According to r2SCAN molecular dynamics, the recoil ejection of Cu from the surface of bare Cu(100) slab (outermost Cu atom (8 Cu–Cu bonds to the surface) given a recoil energy of 5.133 eV along the outward normal, 1.01 nm² cell, 0 K, single trajectory) (remark: may be off, as the trajectory didn't conserve energy well) has a restoring force F acting on the recoiling Cu atom at 139.58 fs of 0.43 eV/Å and a restoring force F acting on the recoiling Cu atom at 175.45 fs of 0.22 eV/Å.